trigonal Mo1 Se1 Te3 V1 (space group P3m1) by HSE → mean density of states in a window of roughly ±0.4 eV centred on EF 0.288 states/eV per atom, spin polarisation near the Fermi level 15.58 %, largest atomic spin magnetic moment 1.610 Bohr magnetons